First-principles data

crystal	symmetry	system	functional	result
Pd₅Zn	Cmmm	-	DFT-HSE06	DOS within ~0.2 eV of E_F 0.628 states/eV per atom
Mo₄B₂SnGe	P6̄m2	-	DFT-PBEsol	DOS within ~0.2 eV of E_F 0.503 states/eV per atom; modulus of rigidity (Hill average) 97.70 GPa; E_Hill 253.0 GPa; stiffness matrix element C11 309.3 GPa; stiffness matrix element C12 125.1 GPa; stiffness matrix element C13 166.6 GPa
Ca2Zn2Al	Immm	-	DFT-r2SCAN	DOS within ~0.2 eV of E_F 0.418 states/eV per atom
SnTe₂	I4/mmm	-	r2SCAN+SOC	DOS within ~0.2 eV of E_F 0.602 states/eV per atom
Sc₂CuAl₃	Cm	keeping the Y₂CuAl₃ lattice	DFT-PBEsol	DOS within ~0.2 eV of E_F 0.734 states/eV per atom; direction-averaged Drude plasma frequency 3.494 eV; product of resistivity and electron mean free path, averaged over directions 14.28 10⁻¹⁶ Ω m²
CaCuPtSi₂	I4̄m2	(001)-plane biaxial strain: +1.2%	DFT-r2SCAN	DOS within ~0.2 eV of E_F 0.412 states/eV per atom; E(ε) − E(0) 2.381 meV atom⁻¹; mean in-plane stress σ_∥ (positive = tensile) 1.913 GPa
CaCu2SiAs	I4mm	on the lattice of CaPd2SiAs	DFT-PBEsol	DOS within ~0.2 eV of E_F 0.238 states/eV per atom; direction-averaged Drude plasma frequency 4.530 eV; ω_p (basal plane) 4.674 eV; bare c-axis plasma frequency ω_p,c 4.227 eV; product of resistivity and electron mean free path, averaged over directions 18.54 10⁻¹⁶ Ω m²; basal-plane resistivity scaling figure of merit (ρ_0λ) 18.07 10⁻¹⁶ Ω m²
PdNiGe2Si2	R-3m	-	HISS	DOS within ~0.2 eV of E_F 0.261 states/eV per atom
Fe₂Pt₃Co	C2/m	-	DFT-r2SCAN	DOS within ~0.2 eV of E_F 0.394 states/eV per atom; spin polarization near E_F -36.09 %; highest spin moment of any atom 3.407 μ_B
TaNb₃AsBi₃	Pmm2	+1.2% strain applied along the [010] axis	r2SCAN+SOC	DOS within ~0.2 eV of E_F 0.268 states/eV per atom
TiCuAl	Immm	keeping the TiAuAl lattice	DFT-r2SCAN	DOS within ~0.2 eV of E_F 0.905 states/eV per atom; direction-averaged Drude plasma frequency 3.919 eV; product of resistivity and electron mean free path, averaged over directions 11.08 10⁻¹⁶ Ω m²
LaSi₂Al₂	I4/mmm	-	vdW-DF3-opt2	DOS within ~0.2 eV of E_F 0.537 states/eV per atom